Simulation summary

Q: What does TM give for Ru4CoIr7 (space group C2) (remark: doubtful: it includes the strain energy of another functional's geometry)?
A: The energy of mixing from RuCo2 and RuIr2 in the Immm structure is 3.528 meV/atom.